tetragonal Pt2CuAl3 (No. 115), neutral Al vacancy (V_Al) (next to 5 Al, 1 Cu and 4 Pt), supercell of 24 atoms / HSE12 / density of states within about 0.4 eV of the Fermi level: 0.303 states/eV per atom
hexagonal Cu3Sn (No. 194) / SCAN+rVV10 (remark: doubtful: the cell isn't fully relaxed) / density of states within about 0.4 eV of the Fermi level: 0.246 states/eV per atom
orthorhombic Mg2Rh3Si (No. 65) / r²SCAN+SOC / density of states within about 0.4 eV of the Fermi level: 0.220 states/eV per atom
hexagonal ZrTe (No. 187), Sr dopant on a Zr site (Sr_Zr), substituted fraction x = 1/18 / hybrid DFT (HSE06) / density of states within about 0.4 eV of the Fermi level: 0.280 states/eV per atom
tetragonal MnFe2Pd4Ni5 (No. 123), Pt dopant on a Ni site (Pt_Ni) (next to 4 Mn and 8 Ni), doped with 20% platinum / hybrid DFT (HSE06) / density of states within about 0.4 eV of the Fermi level: 0.330 states/eV per atom / spin polarisation near the Fermi level: -23.81 % / net spin moment of the cell: 15.98 μB / largest spin moment on one atom: 4.239 μB
Zr9Mo4O3 (P63/mmc), S substituting for O, 1 in 6 / r²SCAN+SOC / density of states within about 0.4 eV of the Fermi level: 0.643 states/eV per atom
orthorhombic NbPt2 (No. 71), Cr dopant on a Nb site (Cr_Nb), substituted fraction x = 1/9 / DFT-PBEsol / density of states within about 0.4 eV of the Fermi level: 0.574 states/eV per atom / spin polarisation near the Fermi level: 0.66 % / largest spin moment on one atom: 1.696 μB
cubic CsTe2O6 (No. 227), neutral H interstitial (H_i), supercell of 36 atoms / DFT (r2SCAN) (remark: doubtful: the cells may differ in a second way, such as a distortion that only some of them made, so their differences needn't come from the stated change) / density of states within about 0.4 eV of the Fermi level: 0.070 states/eV per atom